Calculated properties

We ran HSEsol on orthorhombic NiFeCl4 (space group No. 65) and found that its highest spin magnetic moment among all atomic sites is 3.564 Bohr magnetons. We ran PBEsol on tetragonal Gd2SiWO8 (space group No. 82) and found that its highest spin magnetic moment among all atomic sites is 6.788 Bohr magnetons. We ran PBE on Cr2TaNbO8 (space group Imm2) and found that its highest spin magnetic moment among all atomic sites is 2.963 Bohr magnetons. We ran HSEsol on ZrVN2 (space group P4/mmm) (remark: doubtful) and found that its highest spin magnetic moment among all atomic sites is 1.859 Bohr magnetons.